Computed values

NiWO4 in P2/c, -2% biaxial strain in the (010) plane | hybrid DFT (HSE06) | strong-absorption onset (α = 10 μm⁻¹): 4.477 eV | reflectance (589 nm): 16.61 % | index of refraction n for 589 nm light: 2.376 | imaginary part of the refractive index at 589 nm: 0.000 | index of refraction n for 193 nm light: 2.313 | imaginary part of the refractive index at 193 nm: 1.361
PbHgTe2 in C2 | DFT (PBEsol) | enthalpy of formation: -0.18 eV per atom
ordered MnAl0.5Ga0.5Ge in Imma, moments aligned ferromagnetically | hybrid DFT (HSE06) | net magnetization: 1.01 Bohr magnetons per atom
SnSi5C6 in R3, uniaxial strain ∥ [0001]: -3%, transverse dimensions constant | DFT-LDA | electron effective mass: 0.33 m_e
Rh3Co4Ni in Pm | SevenNet-l3i5 (machine-learned potential) | wavenumber of the lowest-lying optical phonon at the Brillouin zone centre (negative if imaginary): 49.39 cm-1
Cu4LiAl in C2/m, +2% uniaxial strain along [001] | DFT (PBEsol) | cell volume per atom: 12.0 A^3/atom
In3GaN4 in R-3m, at 2.5 GPa | hybrid DFT (HSE06) | theoretical band gap: 1.54 eV
Sc3Au4 in I4/mmm, on the lattice of Sc3Cu4 | DFT (r2SCAN) (remark: doubtful: the result may have an error that comes from the set-up or the analysis) | elastic stiffness coefficient c11: 210.7 GPa | elastic stiffness coefficient c12: 165.3 GPa | elastic stiffness coefficient c13: 129.9 GPa
ScRuC2 in P4/nmm | WC | enthalpy of formation: -0.14 eV per atom
NbAg4 in R-3m | hybrid DFT (HSE06) | enthalpy of formation: 0.15 eV per atom
Y2AlSi in Amm2 | WC | enthalpy of formation: -0.73 eV per atom
ordered BiSe1.75S0.25 in Cm, -0.8% [010] uniaxial strain | rev-vdW-DF2 | electron effective mass: 0.22 m_e
La2Rh4FeSb3 in P-4m2, fixed La2Rh4FeAs3 cell | DFT (PBEsol) | DOS within ~0.2 eV of EF: 0.586 states/eV per atom | spin polarization around the Fermi energy: -7.93 % | polycrystalline shear modulus in the Voigt-Reuss-Hill approximation: 59.23 GPa | modulus of elasticity (Hill average): 164.1 GPa | elastic stiffness coefficient c11: 294.2 GPa | elastic stiffness coefficient c12: 177.2 GPa
ZnSiCl6 in R-3 | PET-MAD-S 1.6 (machine-learned potential) | elastic stiffness coefficient c44: 24.15 GPa | Voigt-Reuss-Hill Poisson ratio ν_VRH: 0.247 | speed of sound (longitudinal, polycrystalline): 4.918 km s⁻¹ | transverse sound velocity vt of the polycrystalline aggregate: 2.849 km s⁻¹ | Debye temperature from elastic constants: 344.7 K
CGa4I6O in R3m, under 1 GPa pressure | HSE06+D3 | cell volume per atom: 33.2 A^3/atom
Cu2AuAl in P4/mmm, fixed Pd2AuAl cell | PET-OMAD-S (machine-learned potential) | elastic stiffness coefficient c11: 121.2 GPa | elastic stiffness coefficient c12: 73.86 GPa | elastic stiffness coefficient c13: 88.97 GPa | elastic stiffness coefficient c33: 74.82 GPa | elastic stiffness coefficient c44: 45.76 GPa
Cu2CdSiS3Se in Cm | MACE-MPA-0 (machine-learned potential) | bulk modulus B0: 65 GPa
CdSn3Se2Te2 in R3m | SevenNet-0 (machine-learned potential) | cell volume per atom: 29.2 A^3/atom
In3Ga4AlP8 in Pm, +2.25% shear strain between [100] and [010] | DFT-LDA | direction-averaged hole mass mh (harmonic mean): 0.193 m_e
YSbS in P4/nmm | DFT (PBEsol) | cell volume per atom: 23.0 A^3/atom
Fe2Ru9Cu in P4/mmm | DFT (PBEsol) | density ρ: 11.78 g cm⁻³ | mean distance to the closest neighbouring atom: 2.585 Å | unit cell dimension a: 3.705 Å | c lattice constant: 11.14 Å | average Ru-site bond length (12 nearest neighbors): 2.622 Å
tin monoxide (SnO) in Pmn21, shear strain of +1.8% between the [001] and [010] directions | TASK | direction-averaged hole mass mh (harmonic mean): 0.735 m_e
SnInBiTe4, free-standing 2D crystal, uniaxial strain εxx = +3%, x ∥ shortest lattice vector | DFT (PBEsol) | mean distance to the closest neighbouring atom: 2.956 Å | thickness between the outermost atoms: 10.74 Å | shortest bond length from Bi to its first coordination sphere: 2.991 Å | longest Bi–neighbour distance in the first coordination sphere: 3.255 Å | in-plane lateral strain: -0.860 %
Mo3NbC2N2 in R-3m | PET-MAD-S 1.6 (machine-learned potential) | cell volume per atom: 10.6 A^3/atom